{"formula": "K2SmP2S7", "sg": "C2", "xc": "r2SCAN+rVV10", "upper limit of the phonon spectrum [1/cm]": 648, "maximum longitudinal phonon frequency at the Gamma point [1/cm]": 648, "first moment of the normalized phonon density of states [1/cm]": 233, "θD (from mean phonon frequency) [K]": 447, "maximum phonon gap width Δω_max [1/cm]": 100, "ZPVE [meV per atom]": 43.3}
{"formula": "CsFe2S3", "sg": "Cmcm, orthorhombic", "xc": "r2SCAN+rVV10", "upper limit of the phonon spectrum [1/cm]": 415, "maximum longitudinal phonon frequency at the Gamma point [1/cm]": 413, "first moment of the normalized phonon density of states [1/cm]": 200, "θD (from mean phonon frequency) [K]": 383, "maximum phonon gap width Δω_max [1/cm]": 75, "ZPVE [meV per atom]": 37.2}
{"formula": "Ba3YScS6", "sg": "R-3c, rhombohedral", "xc": "r2SCAN+rVV10", "upper limit of the phonon spectrum [1/cm]": 345, "maximum longitudinal phonon frequency at the Gamma point [1/cm]": 345, "first moment of the normalized phonon density of states [1/cm]": 175, "θD (from mean phonon frequency) [K]": 335, "maximum phonon gap width Δω_max [1/cm]": 0, "ZPVE [meV per atom]": 32.5}
{"formula": "AgC2S2O6F6", "sg": "P-1", "xc": "r2SCAN+rVV10", "upper limit of the phonon spectrum [1/cm]": 1304, "maximum longitudinal phonon frequency at the Gamma point [1/cm]": 1303}
{"formula": "β-MgSO4", "xc": "r²SCAN", "upper limit of the phonon spectrum [1/cm]": 1290, "maximum longitudinal phonon frequency at the Gamma point [1/cm]": 1290, "first moment of the normalized phonon density of states [1/cm]": 521, "θD (from mean phonon frequency) [K]": 1000, "maximum phonon gap width Δω_max [1/cm]": 281, "ZPVE [meV per atom]": 96.9}
{"formula": "NaBaPdH3", "sg": "P63/mmc", "xc": "r²SCAN", "upper limit of the phonon spectrum [1/cm]": 1564, "first moment of the normalized phonon density of states [1/cm]": 439, "θD (from mean phonon frequency) [K]": 843, "maximum phonon gap width Δω_max [1/cm]": 718, "ZPVE [meV per atom]": 81.7, "specific heat cv at 298 K [J/(g K)]": 0.404}
{"formula": "CsCrP2O7", "sg": "P2_1/c, monoclinic", "xc": "r2SCAN+U", "upper limit of the phonon spectrum [1/cm]": 1267, "maximum longitudinal phonon frequency at the Gamma point [1/cm]": 1263, "first moment of the normalized phonon density of states [1/cm]": 485, "θD (from mean phonon frequency) [K]": 931, "maximum phonon gap width Δω_max [1/cm]": 135, "ZPVE [meV per atom]": 90.2}
{"formula": "SnB4O7", "sg": "Pmn21", "xc": "r²SCAN", "upper limit of the phonon spectrum [1/cm]": 1335, "first moment of the normalized phonon density of states [1/cm]": 633, "θD (from mean phonon frequency) [K]": 1214, "maximum phonon gap width Δω_max [1/cm]": 0, "ZPVE [meV per atom]": 117.6, "specific heat cv at 298 K [J/(g K)]": 0.566}
{"formula": "PdCrF6", "sg": "P-1, triclinic", "xc": "r2SCAN+U", "upper limit of the phonon spectrum [1/cm]": 617, "maximum longitudinal phonon frequency at the Gamma point [1/cm]": 617, "first moment of the normalized phonon density of states [1/cm]": 305, "θD (from mean phonon frequency) [K]": 586, "maximum phonon gap width Δω_max [1/cm]": 17, "ZPVE [meV per atom]": 56.8}
{"formula": "Ba10MnRu4O20", "sg": "I4/mmm, tetragonal", "xc": "r2SCAN+U", "remark": "may be too low, without LO-TO splitting", "upper limit of the phonon spectrum [1/cm]": 621}
{"formula": "NdRh4B4", "sg": "P42/nmc", "xc": "r²SCAN", "upper limit of the phonon spectrum [1/cm]": 719, "first moment of the normalized phonon density of states [1/cm]": 284, "θD (from mean phonon frequency) [K]": 544, "maximum phonon gap width Δω_max [1/cm]": 151, "ZPVE [meV per atom]": 52.7, "specific heat cv at 298 K [J/(g K)]": 0.312}
{"formula": "α-BeCl2", "xc": "r2SCAN+rVV10", "upper limit of the phonon spectrum [1/cm]": 709, "first moment of the normalized phonon density of states [1/cm]": 294, "θD (from mean phonon frequency) [K]": 564, "maximum phonon gap width Δω_max [1/cm]": 85, "ZPVE [meV per atom]": 54.7, "specific heat cv at 298 K [J/(g K)]": 0.763}